{"compound": "ferroelectric Pca2_1 Hf₀.₅Zr₀.₅O₂(001) film sandwiched between W(110) electrodes under short-circuit conditions", "system": "8 cation planes thick, ordered alloy, bcc W strained to fit the film, abrupt single-domain model, polarization counted from cubic fluorite, with 1/2 O removed for each outermost cation at its top interface, polarized away from the top interface", "method": "LDA on r2SCAN+rVV10 geometries", "remark": "not checked against measurements", "normal component of the electric field within the film (negative if directed against the polarisation) [MV/cm]": 1.5}